Computed values

compound & space group & case & theory & energy of substitution [eV] \\
\hline
monoclinic In₂Ag₃Au₂ & C2/m, No. 12 & Cu replacing Ag (next to 5 Ag, 4 Au and 3 In), 1 in 12 & DFT-r2SCAN & 0.27 \\
rock-salt indium(III) arsenide & - & Ta replacing In, 1 in 16 & SevenNet-0 (machine-learned potential) & -0.77 \\